| Formula | Theory | Shear modulus [GPa] | Young's modulus [GPa] | experiment |
|---|---|---|---|---|
| colquiriite-type LiSAF | r2SCAN+rVV10 | 32 | 84 | Young's modulus = 109 GPa (trigonal, 300 K) |